r2SCAN on HSE06 geometries gives the lithium–barium complex (Li(i)–Ba(Hf)) in monoclinic hafnia (charge 0, spin 1/2, about C1 symmetry, nucleus: O with 1 Li at 1.96 Å, 2 Hf at 2.00 to 2.09 Å, 1 O at 2.06 Å and 1 Ba at 2.51 Å, 2.06 Å from the atom with the most spin) (remark: this charge is never the stable one) a ¹⁷O CQ of -4.65 MHz and a net spin within the atom's Voronoi cell of 0.357 electrons. r2SCAN on HSE06 geometries gives La on Zr's site next to a vacancy of O in monoclinic ZrO2 (P21/c) (charge +2, spin 1/2, on the O site with 3 Zr at a mean 2.09 Å, about C1 symmetry, nucleus: O with 2 Zr at 1.98 to 2.19 Å and 1 La at 2.40 Å, 2.43 Å from the atom with the most spin) a ¹⁷O CQ of -3.57 MHz and a net spin within the atom's Voronoi cell of 0.215 electrons.